Compound & Space group & Case & Functional & Result \\
\hline
ZrTiN & Pmn21 & (100) surface, 6.4 Å film & DFT (PBE) & mean nearest-neighbor separation 2.045 Å; separation of the film's two opposite outermost atomic planes 4.716 Å; shortest interatomic contact 1.919 Å \\
Ni$_2$Al$_5$(11$\bar{2}$0) surface & R$\bar{3}$m, rhombohedral & 7.0 Å thick layer & DFT-LDA & mean nearest-neighbor separation 2.406 Å; separation of the film's two opposite outermost atomic planes 5.655 Å; shortest interatomic contact 2.284 Å \\
P2Se3 & P21/c & sheet, 2 layers & PBE+D3(BJ) & mean nearest-neighbor separation 2.305 Å; thickness between the outermost atoms 7.853 Å; average interlayer spacing 4.879 Å \\
GeSiO4 & P21 & (001) surface, 21.4 Å film & DFT (PBE) & mean nearest-neighbor separation 1.660 Å; separation of the film's two opposite outermost atomic planes 21.09 Å; shortest interatomic contact 1.623 Å \\
Cu$_3$Al(100) surface & Pmmn, orthorhombic & 8.5 Å thick layer & DFT (PBE) & mean nearest-neighbor separation 2.578 Å; separation of the film's two opposite outermost atomic planes 6.489 Å; shortest interatomic contact 2.567 Å \\
rock-salt tin selenide(001) surface & Fm$\bar{3}$m, cubic & 8.9 Å thick layer & DFT (PBEsol) & mean nearest-neighbor separation 2.876 Å; separation of the film's two opposite outermost atomic planes 5.783 Å; shortest interatomic contact 2.861 Å \\
HfSSe & P3m1 & sheet, 2 layers & PBE+D3(BJ) & mean nearest-neighbor separation 2.582 Å; thickness between the outermost atoms 8.987 Å; average interlayer spacing 5.952 Å \\
YNbO4 & P2/c & (001) surface, 5.3 Å film & r2SCAN meta-GGA & mean nearest-neighbor separation 1.924 Å; separation of the film's two opposite outermost atomic planes 4.554 Å; shortest interatomic contact 1.833 Å \\
TaN & - & (11-20) film, about 7 Å thick, with Mo for the outermost Ta & DFT (PBE) & mean nearest-neighbor separation 2.138 Å; thickness between the outermost atoms 5.578 Å; d$_{NN}$ between a substituted site and the rest of the film 2.043 Å \\
MoSSe & Cm & sheet, 2 layers & r2SCAN+D3(BJ) & mean nearest-neighbor separation 2.441 Å; thickness between the outermost atoms 9.759 Å; average interlayer spacing 6.376 Å \\
Au3Cd & Pm-3m & (111) surface, 7.3 Å film & DFT (PBE) & mean nearest-neighbor separation 2.969 Å; separation of the film's two opposite outermost atomic planes 5.210 Å; shortest interatomic contact 2.964 Å \\
LaFeSi(100) surface & P4/nmm, tetragonal & 10.1 Å thick layer & DFT (PBEsol) & mean nearest-neighbor separation 2.445 Å; separation of the film's two opposite outermost atomic planes 8.639 Å; shortest interatomic contact 2.255 Å \\
tantalum nickel sulfide & Cmcm, orthorhombic & two-dimensional (2D) nanosheet, 1-layer slab & PBE+D3(BJ) & mean nearest-neighbor separation 2.343 Å; thickness between the outermost atoms 4.158 Å; cell parameter a 3.370 Å; cell parameter along the b axis 14.99 Å \\
MgCuClBr3 & Cm & sheet, 2 layers & PBE+D3(BJ) & mean nearest-neighbor separation 2.490 Å; thickness between the outermost atoms 9.182 Å; average interlayer spacing 6.130 Å \\
TaMoCN & P3m1 & (11-20) surface, 5.9 Å film & DFT (PBE) & mean nearest-neighbor separation 2.073 Å; separation of the film's two opposite outermost atomic planes 4.188 Å; shortest interatomic contact 2.024 Å \\
zinc-blende gallium antimonide(110) surface & F$\bar{4}$3m, cubic & 6.6 Å thick layer & DFT (PBE) & mean nearest-neighbor separation 2.684 Å; separation of the film's two opposite outermost atomic planes 4.902 Å; shortest interatomic contact 2.671 Å \\
LaIrSi$_3$(100) surface & I4mm, tetragonal & 8.6 Å thick layer & DFT (PBE) & mean nearest-neighbor separation 2.532 Å; separation of the film's two opposite outermost atomic planes 6.499 Å; shortest interatomic contact 2.318 Å \\
CoCu3Sn4 & P-3m1 & (10-10) surface, 7.0 Å film & DFT (PBEsol) & mean nearest-neighbor separation 2.535 Å; separation of the film's two opposite outermost atomic planes 5.479 Å; shortest interatomic contact 2.487 Å \\
TaW$_3$(0001) surface & R$\bar{3}$m, rhombohedral & 5.6 Å thick layer & DFT (PBE) & mean nearest-neighbor separation 2.585 Å; separation of the film's two opposite outermost atomic planes 4.330 Å; shortest interatomic contact 2.517 Å \\
InGaAlAs3 & Imm2 & (100) surface, 8.2 Å film & DFT (PBEsol) & mean nearest-neighbor separation 2.481 Å; separation of the film's two opposite outermost atomic planes 6.786 Å; shortest interatomic contact 2.436 Å \\
dhcp silver(0001) surface & - & 16.4 Å thick layer & DFT (PBEsol) & mean nearest-neighbor separation 2.855 Å; separation of the film's two opposite outermost atomic planes 13.97 Å; shortest interatomic contact 2.852 Å \\
SbGaSe$_2$Te & Cm, monoclinic & two-dimensional (2D) nanosheet, 2-layer & PBE+D3(BJ) & mean nearest-neighbor separation 2.711 Å; thickness between the outermost atoms 15.94 Å; average interlayer spacing 9.356 Å \\
YAl$_2$N$_3$(110) surface & Cmc2$_1$, orthorhombic & 5.0 Å thick layer & DFT (PBEsol) & mean nearest-neighbor separation 1.902 Å; separation of the film's two opposite outermost atomic planes 3.831 Å; shortest interatomic contact 1.837 Å \\
tin antimonide(100) surface & I$\bar{4}$m2, tetragonal & 8.9 Å thick layer & DFT (PBEsol) & mean nearest-neighbor separation 2.985 Å; separation of the film's two opposite outermost atomic planes 5.897 Å; shortest interatomic contact 2.972 Å \\